Simulation summary

tetragonal Mn4NbSb2Ti (P4/mmm, #123), (112)-oriented surface | r²SCAN | surface energy per unit area 0.95 J/m2
Cs2NaInBr6 (Fm-3m) | HSEsol | theoretical band-gap energy 3.11 eV
triclinic Ga2O5Pd (P-1, #2) | r²SCAN | density ρ 6.18 g cm⁻³ | E_compound − E_competing phases 38 meV/atom | energy of cohesion 4.43 eV atom⁻¹
cubic Mn2Pd (Fd-3m, #227), (100)-oriented surface | r²SCAN | surface energy per unit area 0.69 J/m2